Calculated properties

We ran GGA-PBE on GeHf₅N₈ (space group I4̄, #82) (-2.25% (001) biaxial strain) and found that its relative change in the (001) interplanar spacing is 4.512 %. We ran GGA-PBEsol on InGaCu₂Se₄ (space group I4̄, #82) (-2.4% (001) biaxial strain) and found that its relative change in the (001) interplanar spacing is 3.019 %. We ran rev-vdW-DF2 on Sn₅MgO₆ (space group P4mm, #99) (+3% (001) biaxial strain) and found that its relative change in the (001) interplanar spacing is -3.513 %. We ran GGA-PBE on Au₂NiO₄ (space group I4₁/a, #88) (+0.5% (001) biaxial strain) and found that its relative change in the (001) interplanar spacing is -0.482 %. When Cd₂Rh (space group P4/mmm, #123) (-0.8% (001) biaxial strain) is calculated with GGA-PBEsol, the relative change in the (001) interplanar spacing is 0.732 %. When Ga₂InAs₃ (space group I4̄m2, #119) (+2.4% (001) biaxial strain) is calculated with GGA-PBEsol, the relative change in the (001) interplanar spacing is -2.451 %. We ran GGA-PBEsol on Co₂Fe₃V₃ (space group P4̄m2, #115) (+0.5% (001) biaxial strain) and found that its relative change in the (001) interplanar spacing is -0.510 %. When RuCaBaO₄ (space group I4mm, #107) (-2% (001) biaxial strain) is calculated with GGA-PBEsol, the relative change in the (001) interplanar spacing is 1.307 %. When Ba2ZrSi2O8 (space group P4bm) (+1.5% biaxial strain in the (001) plane) is calculated with GGA-PBE, the relative change in the (001) interplanar spacing is -1.660 %. We ran GGA-PBEsol on MoGeSi (space group I4mm) (+1% biaxial strain in the (001) plane) and found that its relative change in the (001) interplanar spacing is -0.411 %. When kesterite SnZnCu₂Se₄ (-2.25% (001) biaxial strain) is calculated with r²SCAN, the relative change in the (001) interplanar spacing is 2.743 %. We ran GGA-PBE on Co₄RuSi₁₀ (space group I4/mmm, #139) (+1% (001) biaxial strain) and found that its relative change in the (001) interplanar spacing is -1.365 %. When α-SnO (space group P4/nmm) (-0.8% biaxial strain in the (001) plane) is calculated with PBE+D3(BJ), the relative change in the (001) interplanar spacing is 0.477 %. When Sn₅CuO₆ (space group P4mm, #99) (+2.4% (001) biaxial strain) is calculated with rev-vdW-DF2, the relative change in the (001) interplanar spacing is -2.308 %. When TiNbN2 (space group P4/mmm) (-0.8% biaxial strain in the (001) plane) is calculated with GGA-PBEsol, the relative change in the (001) interplanar spacing is 0.383 %. We ran GGA-PBE on RuNiAl2 (space group P4/mmm) (-3% biaxial strain in the (001) plane) and found that its relative change in the (001) interplanar spacing is 2.557 %. When Pt₇Co₆Fe (space group P4/mmm, #123) (-1.5% (001) biaxial strain) is calculated with GGA-PBE, the relative change in the (001) interplanar spacing is 1.626 %. When tetragonal TiBaO₃ (-1% (001) biaxial strain) is calculated with GGA-PBE, the relative change in the (001) interplanar spacing is 2.046 %. We ran GGA-PBE on Sn₃Zn₂HgP₆ (space group P4̄m2, #115) (+1.5% (001) biaxial strain) and found that its relative change in the (001) interplanar spacing is -1.542 %. When Ni₆PtFe (space group P4/mmm, #123) (+3% (001) biaxial strain) is calculated with GGA-PBEsol, the relative change in the (001) interplanar spacing is -3.736 %. When PbSiGe₂ (space group P4̄m2, #115) (-1% (001) biaxial strain) is calculated with r²SCAN, the relative change in the (001) interplanar spacing is 0.841 %. We ran GGA-PBE on Mg₂CaLi (space group P4/mmm, #123) (+1.2% (001) biaxial strain) and found that its relative change in the (001) interplanar spacing is -0.795 %. When Ca₄PSbO (space group I4mm, #107) (+0.8% (001) biaxial strain) is calculated with GGA-PBEsol, the relative change in the (001) interplanar spacing is -0.472 %. When BaPbSn2O6 (space group I-42m) (+1.5% biaxial strain in the (001) plane) is calculated with GGA-PBE, the relative change in the (001) interplanar spacing is -1.120 %.